First-principles data

crystal; space group; case; theory; remark; result
HF on p(2×1)-O/W(110), 0.5 ML O in threefold hollows; -; molecular adsorption, coverage 0.88 nm⁻²; r2SCAN+rVV10; not checked against measurements; adsorption energy, negative when adsorption is favourable -0.43 eV
low-density amorphous InGaZnO4 (5.53 g/cm³); -; "Ga atom (bonded to 5 O; 3.86 Å from the defect) at interstitial H (charge -1; as H on metal; nearest metals Ga at 1.7 Å, Zn at 1.8 Å, Zn at 2.1 Å, Zn at 3.3 Å and Ga at 3.7 Å)"; r2SCAN meta-GGA; "such values missed their lab check; a learned potential made the glass; usually not the lowest form at this charge; includes a lasting rearrangement of the glass"; "⁷¹Ga C_Q -11.3 MHz; η (EFG) 0.68"
monoclinic HfO2; P2_1/c; substitutional tin on the hafnium site adjacent to nitrogen at an interstitial site, charge +1, C1 symmetry, atom: the defect's N, with 2 O and 2 Hf as neighbours; r2SCAN meta-GGA; -; "Einstein wavenumber ν̃_E in the stiffest direction with the remaining atoms held fixed 721 cm⁻¹; middle principal Einstein frequency of the atom with the rest of the lattice held fixed 585 cm⁻¹; ν̃_E (softest axis, all other atoms fixed) 509 cm⁻¹"
Si-centred dangling bond with mixed Si₂O back-bonding near SiO2 on Si-strained Si0.75Ge0.25(001); -; 0.7 Å into the Si0.75Ge0.25 from interface 2, total charge 0, reaction: Si• + H2O → Si-OH + H; HISS; "one path at one site in one model; the released atom ends up bonded, not free; an end point may not be fully relaxed; more than one step, with one saddle converged; the path dips below its start; not checked against measurements"; forward energy barrier 0.18 eV
single gas-phase pair of neutral Mn and Au atoms; -; lowest-energy state found, with respect to the isolated atoms; scalar-relativistic Hartree-Fock; not checked against measurements; "pair potential V(r) at r = 0.3 Å 10841.5 eV; pair potential V(r) at r = 0.35 Å 7193.7 eV; pair potential V(r) at r = 0.4 Å 4883.3 eV; pair potential V(r) at r = 0.45 Å 3429.4 eV; pair potential V(r) at r = 0.5 Å 2477.7 eV; pair potential V(r) at r = 0.6 Å 1350.5 eV"
tetragonal (P42/nmc) ZrO2 with Al on 12.5% of the cation sites, Ti on 6.25% of the cation sites and compensating vacancies on 3.12% of the O sites; -; stress-free, one quasi-random Zr26Al4Ti2O62 cell; HSE06 hybrid DFT; "the same calculation in r2SCAN+rVV10 missed its lab check; the tetragonal cell is distorted, and is tetragonal only on average"; "orientationally averaged static dielectric constant, clamped cell 28.5; smallest principal component of the clamped static dielectric tensor 18.5; ε_2^S (static, ε_1^S ≤ ε_2^S ≤ ε_3^S, principal values) 30.8; greatest principal value of the static relative permittivity tensor at zero strain change 36.3"
cubic NiAl; Pm-3m; freestanding (110) thin film (t = 3.04 nm), thickness of 15 atomic planes; RPBE on rescaled r2SCAN geometries; not checked against measurements; "per-atom excess energy E_exc vs. bulk (0 K) 0.072 eV per atom; (E − E_bulk)/A at 0 K (A the nominal surface area) 1.44 J/m^2"
gas-phase reaction AsF2 → AsF + F; -; -; r2SCAN-D4//PBE0-D3(BJ); -; bond dissociation enthalpy at 298 K 448.4 kJ/mol
interstitial hydrogen in amorphous indium gallium zinc oxide (In:Ga:Zn = 1:1:2); -; average over sites; HSE06 + transition-state theory with r2SCAN prefactors; "a learned potential made the glass; not checked against measurements"; "base-10 logarithm of the transition-state-theory rate (per second) of the lowest-barrier proton migration step to another O, q = +1, 100 °C 4.4; base-10 logarithm of the transition-state-theory rate (per second) of the lowest-barrier proton migration step to another O, q = +1, 250 °C 6.9; base-10 logarithm of the transition-state-theory rate (per second) of the lowest-barrier proton migration step to another O, q = +1, 400 °C 8.1"
reaction TaH2Cl2⁺(g) → TaH2Cl(g) + Cl⁺(g); -; -; ωB97M-V//ωB97X-D3(BJ); not checked against measurements; energy of dissociation at 0 K 10.24 eV
reaction SiClI2* → SiI2* + Cl* on Ru/Si-terminated CsCl-type RuSi(110); -; -; r2SCAN+rVV10//rev-vdW-DF2; not checked against measurements; energy change of the surface reaction, each species adsorbed on its own 1.04 eV
cyclo[CH2CH2CH2CHCH]* → cyclo[CH2CH2CHCHCH]* + H* on Ir(211); -; -; optB88-vdW//rev-vdW-DF2; not checked against measurements; energy change of the surface reaction, each species adsorbed on its own -0.63 eV
adlayer of dmap on Al-terminated θ-CuAl2(001); -; 1.83 nm² cell, dmap: 1-dimethylamino-2-propoxide; rev-vdW-DF2; -; "work function Φ at 2.2 nm⁻² 2.15 eV; layer-averaged Bader charge of the adsorbates at a surface density of 2.2 nm⁻² -1.05 e; work function Φ at 2.7 nm⁻² 2.32 eV; layer-averaged Bader charge of the adsorbates at a surface density of 2.7 nm⁻² -1.00 e; work function Φ at 3.8 nm⁻² 2.64 eV; layer-averaged Bader charge of the adsorbates at a surface density of 3.8 nm⁻² -0.96 e"
cubic Cu; Fm-3m; freestanding (111) thin film (t = 0.62 nm), 3 atomic planes, ordered array of 9 Cl adatoms per nm² on the upper surface, at 300 K, current flow in the [1-21] direction; PBEsol on rescaled r2SCAN geometries; "not checked against measurements; the adsorbed atoms are so close that they probably repel and overlap"; "ballistic-limit G/W (chemical potential shift Δμ = -0.2 eV) 9.17 G₀/nm; ballistic-limit G/W (chemical potential shift Δμ = -0.1 eV) 8.81 G₀/nm; ballistic-limit G/W (chemical potential shift Δμ = +0.1 eV) 9.35 G₀/nm; ballistic-limit G/W (chemical potential shift Δμ = +0.2 eV) 9.60 G₀/nm"
rhombohedral Li2BaMg2Ge2; R-3m; DFT-r2SCAN optimised crystal structure; LAK; its Fermi surface is small, so slight doping could change this greatly; "product of bulk resistivity and electron mean free path for current along a, with constant mean free path 545 ×10⁻¹⁶ Ω m²; ρ₀λ product along c (constant mean free path approximation) 622 ×10⁻¹⁶ Ω m²; ρ×λ figure of merit (constant mean free path, from the isotropic average of the conductivity tensor) 568 ×10⁻¹⁶ Ω m²"
interstitial O in amorphous In-Ga oxide (In:Ga = 1:2); -; at a site where it rests at charge 0 as a peroxide ion, with O bonded to Ga at 1.97 Å, Ga at 1.99 Å, and O bonded to Ga at 2.13 Å, In at 2.23 Å; DD-PBE0; "a learned potential made the glass; not checked against measurements, and a related check on crystals missed; a single hole may be bound too weakly; one site in one model"; effective correlation energy U -1.07 eV